Calculated properties

| Formula | Space group | System | Functional | Remark | Result |
|---|---|---|---|---|---|
| GaB3N2P2 | Cm | neutral V_P (next to 2 B), 32 atoms/cell | HSE | - | DOS within ~0.4 eV of EF 0.124 states/eV per atom |
| Mg9CdAu6 | P-31m | distant dopant pair | HSE12s | - | DOS within ~0.4 eV of EF 0.286 states/eV per atom |
| NbW3S5Se3 | P3m1 | neutral Nb-on-W antisite (site 3 of 3), 36-atom cell | r2SCAN+D3(BJ) | - | DOS within ~0.4 eV of EF 0.291 states/eV per atom |
| Sr2Cu3O5 | Cmmm | Ag_Sr, 1/8 substitution | GGA-PBEsol | - | DOS within ~0.4 eV of EF 0.298 states/eV per atom |
| Zr6Ni2Si5Ge | P1 | middle dopant pair | r²SCAN | - | DOS within ~0.4 eV of EF 0.459 states/eV per atom |
| V4C2PS | P-6m2 | N substituting for C, 1 in 8 | GGA-PBEsol | - | DOS within ~0.4 eV of EF 0.623 states/eV per atom |
| Mg4Rh2AuCu | R-3m | - | r2SCAN+SOC | - | DOS within ~0.4 eV of EF 0.361 states/eV per atom |
| LaYBiTe | R3m | Br_Te, 1/7 substitution | r2SCAN+D3(BJ) | - | DOS within ~0.4 eV of EF 0.482 states/eV per atom |
| MoPt3 | P4/mmm | - | HSE | - | DOS within ~0.4 eV of EF 0.595 states/eV per atom |
| CoAl2TeO8 | Cmmm | - | GGA-PBEsol | - | DOS within ~0.4 eV of EF 0.195 states/eV per atom; spin polarisation near the Fermi level -66.59 %; polycrystalline shear modulus in the Voigt-Reuss-Hill approximation 125.2 GPa; Young's modulus (Voigt–Reuss–Hill average) 314.6 GPa; maximum local spin moment 0.607 μ_B; Poisson's ratio (Voigt–Reuss–Hill average) 0.257 |
| Zn3Al | P4/mmm | neutral V_Al, 32 atoms/cell | GGA-PBEsol | - | DOS within ~0.4 eV of EF 0.281 states/eV per atom |
| Mo3Cr | P4/mmm | - | HSE | - | DOS within ~0.4 eV of EF 0.440 states/eV per atom |
| Hf2CrB6 | P-31m | Zr_Hf, 1/6 substitution | HSE | - | DOS within ~0.4 eV of EF 0.144 states/eV per atom; spin polarisation near the Fermi level 41.70 %; net μ_spin per cell 7.489 μ_B; maximum local spin moment 2.781 μ_B |
| Mg5Au6Ga | C2/m | neutral Ga_Mg (next to 8 Au, 2 Ga and 4 Mg), 24 atoms/cell | MGGAC | doubtful | DOS within ~0.4 eV of EF 0.312 states/eV per atom |
| Ta3B4 | Immm | - | rev-vdW-DF2 | - | DOS within ~0.4 eV of EF 0.275 states/eV per atom |
| HfTa5C5 | C2/m | neutral V_Ta (site 1 of 3), 33 atoms/cell | optB88-vdW | - | DOS within ~0.4 eV of EF 0.299 states/eV per atom |